## Cs2NaLiSe2 (P-4m2, No. 115)
M11 results
calculated minimum direct band gap: 7.451 eV

## Zn4OTe3 (P-43m), -1.5% biaxial strain in the (001) plane
hybrid DFT (HSE06) results
remark: doubtful
calculated minimum direct band gap: 0.543 eV